First-principles data

At the PBEsol level, antipolar orthorhombic (Pbca) HfO2 with La on 12.5% of the cation sites and compensating vacancies on 3.12% of the O sites, with the dopants clustered on neighbouring sites (supercell of Hf28La4O62, σij = 0 for all components) (remark: not checked against measurements) shows a shortest pseudocubic lattice parameter of 5.063 angstrom, a second-longest pseudocubic lattice parameter of 5.149 angstrom and a long-axis lattice parameter of the pseudocubic cell of 5.260 angstrom.